First-principles data

When the gas-phase dissociative ionization e⁻ + InMe2(OAc) → InMe(OAc) + CH3⁺ + 2 e⁻ is calculated with PBE0-D3(BJ)//ωB97X-D3(BJ) (remark: not checked against measurements), the minimum energy thermochemically required for the reaction at 0 K is 12.67 eV.

We ran CCSD(T)//ωB97X-D3(BJ) on the gas-phase ion-pair formation e⁻ + Ge(OH)(OiPr) → Ge(OH)⁻ + OiPr⁺ (rearranged) + e⁻ (remark: not checked against measurements) and found that its minimum energy thermochemically required for the reaction at 0 K is 9.22 eV.

We ran PBE0-D3(BJ)//ωB97X-D3(BJ) on the gas-phase dissociative electron attachment e⁻ + MnCl(CO)4 → Mn(CO)4⁻ + Cl (remark: not checked against measurements; the double hybrid and the other functionals disagree) and found that its minimum energy thermochemically required for the reaction at 0 K is 1.54 eV.

When S⁺ fragment ion production via e⁻ + IrS₃ → IrS₂ + S⁺ + 2e⁻ in the gas phase is calculated with r²SCAN-D4//ωB97X-D3(BJ) (remark: not checked against measurements), the minimum energy thermochemically required for the reaction at 0 K is 14.58 eV.

We ran CCSD(T)//ωB97X-D3(BJ) on the gas-phase dissociative ionization e⁻ + WFCl2 → WFCl + Cl⁺ + 2 e⁻ (remark: not checked against measurements; includes a large, rough spin-orbit shift; a ground state's spin is unsure) and found that its minimum energy thermochemically required for the reaction at 0 K is 17.05 eV.

We ran CCSD(T)//ωB97X-D3(BJ) on the gas-phase dissociative electron attachment e⁻ + SiClBrI2 → SiClBrI + I⁻ (remark: not checked against measurements) and found that its minimum energy thermochemically required for the reaction at 0 K is -0.04 eV.

We ran ωB97M-V//ωB97X-D3(BJ) on the gas-phase dissociative ionization e⁻ + MoCl4(NH2) → MoCl3(NH2)⁺ + Cl + 2 e⁻ (remark: not checked against measurements) and found that its minimum energy thermochemically required for the reaction at 0 K is 10.48 eV.

We ran r²SCAN-D4//ωB97X-D3(BJ) on the gas-phase dissociative electron attachment e⁻ + CH2SiMe3 → CH3Si(CH)(CH3)2 + H⁻ (parent molecule: trimethylsilylmethyl radical) (remark: not checked against measurements) and found that its minimum energy thermochemically required for the reaction at 0 K is 3.61 eV.

When the gas-phase dissociative electron attachment e⁻ + Sn(OMe)2 → Sn(OMe)⁻ + OCH3 is calculated with CCSD(T)//ωB97X-D3(BJ) (remark: not checked against measurements), the minimum energy thermochemically required for the reaction at 0 K is 2.66 eV.

When the gas-phase EI fragmentation of Mn(allyl) giving Mn⁺ + allyl• + 2e⁻ is calculated with r²SCAN-D4//ωB97X-D3(BJ) (remark: not checked against measurements), the minimum energy thermochemically required for the reaction at 0 K is 8.50 eV.

We ran r²SCAN-D4//ωB97X-D3(BJ) on dissociative ionization of gaseous C₃H₈ to C₂H₅⁺ + CH₃ + 2e⁻ by electron impact (parent molecule: propane) and found that its minimum energy thermochemically required for the reaction at 0 K is 11.66 eV.

We ran B2GP-PLYP-D3(BJ)//ωB97X-D3(BJ) on the gas-phase dissociative ionization e⁻ + Hf(MeCp) → Hf⁺ + MeCp + 2 e⁻ (remark: not checked against measurements; spin-contaminated; an atom's spin-orbit lowering may be too small) and found that its minimum energy thermochemically required for the reaction at 0 K is 10.77 eV.

When the gas-phase dissociative ionization e⁻ + PGMEA → CH3OCH2CH(CH3)OCO + CH3⁺ + 2 e⁻ (parent molecule: 1-methoxy-2-propyl acetate) is calculated with r²SCAN-D4//ωB97X-D3(BJ), the minimum energy thermochemically required for the reaction at 0 K is 13.84 eV.

When the gas-phase dissociative ionization e⁻ + SiH3(vinyl) → SiH2(vinyl) + H⁺ + 2 e⁻ is calculated with CCSD(T)//ωB97X-D3(BJ) (remark: not checked against measurements), the minimum energy thermochemically required for the reaction at 0 K is 17.44 eV.

When the gas-phase dissociative electron attachment e⁻ + Te(NMe2) → Te + NMe2⁻ is calculated with CCSD(T)//ωB97X-D3(BJ) (remark: not checked against measurements), the minimum energy thermochemically required for the reaction at 0 K is 1.34 eV.

We ran PBE0-D3(BJ)//ωB97X-D3(BJ) on the gas-phase dissociative electron attachment e⁻ + SiMe(OEt)3 → SiMe(OEt)2⁻ + OEt (remark: not checked against measurements; a structure keeps a stray imaginary mode) and found that its minimum energy thermochemically required for the reaction at 0 K is 3.88 eV.